Calculated properties

[RPBE//rev-vdW-DF2] CHC adsorbed on the (010) surface of ScSi with mixed Sc/Si termination (lattice parameters c < a < b) (remark: the same calculation in rev-vdW-DF2 missed its lab check): formation energy referenced to gas-phase CH4 and H2 = 3.53 eV
[hybrid DFT (HSE06)] a-InGaZnO (In:Ga:Zn = 10:1:1) with one O atom replaced by F, n-type limit (EF at the CBM), ½F2 and ½O2 reservoirs, O site with pre-defect bonds to In of 2.09, 2.15, 2.26 and 2.42 Å (remark: a learned potential made the glass; not checked against measurements; one site in one model; the ion has left its site, so it's more like an interstitial near a neutral vacancy): formation energy of the defect in the -1 charge state = 0.57 eV
[r2SCAN+rVV10//rev-vdW-DF2] Rh(CF3C(O)CC(CF3)O)(CO)2* on Rh(100) (remark: the same calculation in rev-vdW-DF2 missed its lab check): ΔEf (vs. Rh(s), CH4(g), H2O(g), HF(g), H2(g)) = 11.14 eV
[optB88-vdW//rev-vdW-DF2] Ru(cyclo[CCHCHCHCHCH]) adsorbed on Ru/Si-terminated CsCl-type RuSi(110) precovered with 14.4 Si per nm², 0.97 nm² cell (remark: the same calculation in rev-vdW-DF2 missed its lab check on clean surfaces; the surface itself rearranges): ΔEf (vs. Ru(s), CH4(g), H2(g)) = 5.81 eV